DFT results

| Compound | Space group | System | Method | Remark | Result | experiment |
|---|---|---|---|---|---|---|
| Al3NP2 | P63mc | at 7.5 GPa | PET-OMAD-S (machine-learned potential) | - | atomic volume 15.8 Å^3/atom | - |
| gallium(III) arsenide | - | - | HSE | - | calculated VBM–CBM gap 1.38 eV | band gap = 1.4 eV (300 K) |
| AsVO4 | I4_1/amd | - | r²SCAN | - | hole effective mass (harmonic mean over directions) 0.522 mₑ | - |
| rubidium lanthanum oxide (RbLaO2) | P6_3/mmc | constrained to the KLaO2 lattice | GGA-PBEsol | - | calculated VBM–CBM gap 3.47 eV | - |
| PbCd2S3 | Imm2 | - | MACE-MPA-0 (machine-learned potential) | without LO-TO splitting | top zone-centre optical mode 247 cm-1 | - |
| WC-type ruthenium monoboride | - | +2.4% biaxial strain parallel to (11-20) | HSE | - | atomic volume 10.2 Å^3/atom | - |
| W-Pt compound WPt5 | P-62m | - | EAM (force field) | - | atomic volume 15.7 Å^3/atom | - |
| ordered HgS0.2Se0.2Te0.6 | R3m | +2% strain applied along the [0001] axis | GGA-PBEsol | - | calculated VBM–CBM gap 0.00 eV | - |
| Au3In | Pmmn | -3% uniaxial strain along [001], other dimensions held | PET-MAD-S 1.6 (machine-learned potential) | without LO-TO splitting | top zone-centre optical mode 149 cm-1 | - |
| Al8NP7 | P-4m2 | - | GGA-PBEsol | - | bulk modulus B 94 GPa | - |
| potassium lithium hafnium selenide (K2Li2HfSe4) | C2/m | - | PET-OMat-S (machine-learned potential) | without LO-TO splitting | top zone-centre optical mode 413 cm-1 | - |
| HgLaScCd | F-43m | - | vdW-DF2 | doubtful: it includes the strain energy of another functional's geometry | ΔHf -0.41 eV/atom | - |
| Zr3Ti6CN2 | C2/m | under biaxial strain of +2.4% in the (001) plane, other dimensions fixed | PET-MAD-S 1.6 (machine-learned potential) | - | strain-induced change in total energy 16.60 meV per atom; average of the two in-plane principal stresses (tension taken as positive) 6.974 GPa | - |
| Lu-Sc-Ti-Co compound LuScTi4Co6 | I4/mmm | - | DFT-LDA | - | total magnetic moment per atom 0.00 μB/atom | - |
| titanium aluminum carbide (Ti2AlC) | R-3m | -0.5% biaxial strain parallel to (11-20) | PET-OMat-S (machine-learned potential) | - | strain-induced change in total energy 0.671 meV per atom; average of the two in-plane principal stresses (tension taken as positive) -1.538 GPa | - |
| V2Nb2CN3 | Amm2 | - | GGA-PBEsol | - | bulk modulus B 326 GPa | - |
| Al6P3AsSb2 | P3m1 | - | GGA-PBEsol | - | softest optical mode frequency at q = 0 (negative if unstable) 35.53 cm-1; average lattice thermal conductivity at 300 K 15.99 W/mK; phonon thermal conductivity perpendicular to the c-axis at 300 K 20.90 W/mK; orientation-averaged phonon thermal conductivity at 300 K for isotopically pure material 16.05 W/mK | - |
| lutetium orthoarsenate | I4_1/a | - | MACE-MPA-0 (machine-learned potential) | - | ΔHf -2.54 eV/atom | - |
| Al3N2P | I-4m2 | - | r²SCAN+D3(BJ) | - | atomic volume 13.0 Å^3/atom | - |
| BiInSb2S6 | R3m | - | DFT-LDA | - | ΔHf -0.57 eV/atom | - |
| strontium cadmium antimonide (Sr2CdSb2) | Cmc2_1 | constrained to the Sr2MgSb2 lattice | HSE | - | calculated VBM–CBM gap 1.23 eV | - |
| Sc-Ti-Ni compound ScTiNi4 | F-43m | - | PET-OMat-S (machine-learned potential) | without LO-TO splitting | top zone-centre optical mode 369 cm-1 | - |
| V-Ir-Rh compound VIr2Rh | P4/mmm | -2% biaxial strain parallel to (110) | r²SCAN+SOC | - | electronic density of states near the Fermi level (within about 0.2 eV) 0.477 states/eV per atom; avg. Fermi velocity vF 5.204 10⁵ m/s; strain-induced change in total energy 25.30 meV per atom; average of the two in-plane principal stresses (tension taken as positive) -15.31 GPa | - |
| ZrNi4Au | F-43m | - | HSE | - | ΔHf -0.36 eV/atom | - |